DFT results

According to DFT-r2SCAN, Rh5GaS8 [F222] has a cell length a of 9.423 Å, a b-axis length of 10.10 Å and a c of 10.10 Å.

According to DFT-HSE06, a sheet of AgP2VS6 (remark: not the ground state) has a cell length a of 6.037 Å, a b-axis length of 10.63 Å and a thickness between the outermost atoms of 3.688 Å.

At the DFT-r2SCAN level, tetragonal NbRu2Zr [P4/mmm] shows a cell length a of 3.190 Å and a c of 6.480 Å.

According to DFT-r2SCAN, a sheet of Hf3ZrS2Se6 has a cell length a of 3.755 Å, a b-axis length of 12.98 Å and a thickness between the outermost atoms of 3.221 Å.